compound  symmetry  case  functional  result
double perovskite La₂ZnTiO₆  -  -  r²SCAN  crystal density 6.54 g/cm³; E_hull (compound itself excluded from the hull) -2 meV atom⁻¹; cohesive energy per atom 6.38 eV/atom
ordered Sr₁.₅Ca₀.₅Nb₂SiO₇  P2₁, monoclinic  -  SCAN  crystal density 4.98 g/cm³
Na₂Sr₃NdCuZn₄Si₅  P6₃mc, hexagonal  -  r2SCAN+rVV10  crystal density 4.31 g/cm³; E_hull (compound itself excluded from the hull) 41 meV atom⁻¹; DOS at the Fermi level 0.23 per eV per atom
Zr₃Ru₂In₂ intermetallic  I4/mmm, tetragonal  spin-restricted  r²SCAN  crystal density 8.43 g/cm³; cohesive energy per atom 5.38 eV/atom; DOS at the Fermi level 0.388 per eV per atom
SrLaMgAsO6  R3  -  r²SCAN  crystal density 6.09 g/cm³; E_hull (compound itself excluded from the hull) 21 meV atom⁻¹; cohesive energy per atom 5.53 eV/atom
calcium palladium zinc phosphide (Ca₂Pd₇ZnP₃)  I4̄m2, tetragonal  -  r²SCAN  crystal density 7.52 g/cm³; E_hull (compound itself excluded from the hull) -11 meV atom⁻¹; cohesive energy per atom 4.26 eV/atom; DOS at the Fermi level 0.32 per eV per atom
aluminum tin oxide (Al₄SnO₈)  C2/m, monoclinic  -  r²SCAN  crystal density 4.33 g/cm³; E_hull (compound itself excluded from the hull) 148 meV atom⁻¹; cohesive energy per atom 5.93 eV/atom
sodium holmium iridium germanide (Na₂Ho₃Ir₄Ge₁₀)  P4/mbm, tetragonal  -  r²SCAN  crystal density 9.22 g/cm³; E_hull (compound itself excluded from the hull) 64 meV atom⁻¹; DOS at the Fermi level 0.27 per eV per atom
SrNb3Br9  P-1  -  r²SCAN  crystal density 4.45 g/cm³; E_hull (compound itself excluded from the hull) 30 meV atom⁻¹; cohesive energy per atom 3.91 eV/atom
nickel arsenide (Ni₉As₈)  Fm3̄m, cubic  -  GGA-PBEsol  crystal density 7.07 g/cm³; E_hull (compound itself excluded from the hull) 106 meV atom⁻¹; DOS at the Fermi level 0.47 per eV per atom
Ba3ZnO4  Cmm2  -  r²SCAN  crystal density 6.02 g/cm³; cohesive energy per atom 4.80 eV/atom
ordered In₀.₂₅Al₀.₇₅Sb  P3m1, trigonal  -  r²SCAN  crystal density 4.60 g/cm³; cohesive energy per atom 3.16 eV/atom
CaScSe2  R-3m  -  GGA-PBEsol  crystal density 4.59 g/cm³; E_hull (compound itself excluded from the hull) 43 meV atom⁻¹; DOS at the Fermi level 0.45 per eV per atom
Nd2As3Se2  C2/m  -  r2SCAN+rVV10  crystal density 6.61 g/cm³; E_hull (compound itself excluded from the hull) 82 meV atom⁻¹; DOS at the Fermi level 0.18 per eV per atom
silver zinc aluminum telluride (AgZn₂AlTe₄)  I4̄2m, tetragonal  -  r²SCAN  crystal density 5.43 g/cm³; E_hull (compound itself excluded from the hull) 5 meV atom⁻¹; cohesive energy per atom 2.81 eV/atom
Sr₅CuO₃(O₂)₃  P2/c, monoclinic  -  r2SCAN+U+rVV10  crystal density 4.92 g/cm³; E_hull (compound itself excluded from the hull) 29 meV atom⁻¹